{"compound": "TlCuHfSe3", "space_group": "Cmcm", "system": "temperature: 600, carriers: electrons, doping: 19", "method": "r2SCAN", "n-type power factor anisotropy at 600 K (AMSET, best-axis peak over worst-axis value at the same doping)": 30.0, "peak dimensionless figure of merit for electron carriers at 600 K with an assumed phonon thermal conductivity κ_ph": 0.65, "electron deformation potential [eV]": 1.2, "ε_∞ used in AMSET": 10.8}
{"compound": "orthorhombic mercuric sulfide", "space_group": "Pnma", "system": "temperature: 600, carriers: electrons, doping: 19", "method": "r2SCAN", "n-type power factor anisotropy at 600 K (AMSET, best-axis peak over worst-axis value at the same doping)": 9.6, "peak dimensionless figure of merit for electron carriers at 600 K with an assumed phonon thermal conductivity κ_ph": 0.48, "electron deformation potential [eV]": 2.2, "ε_∞ used in AMSET": 6.3, "ε_static as supplied to AMSET": 14.2, "effective POP energy [meV]": 18}
{"compound": "rhombohedral molybdenum ditelluride", "space_group": "R3̄m", "system": "temperature: 600, carriers: electrons, doping: 19", "method": "r2SCAN", "n-type power factor anisotropy at 600 K (AMSET, best-axis peak over worst-axis value at the same doping)": 1.2, "peak dimensionless figure of merit for electron carriers at 600 K with an assumed phonon thermal conductivity κ_ph": 2.34, "electron deformation potential [eV]": 1.7, "ε_∞ used in AMSET": 15.2}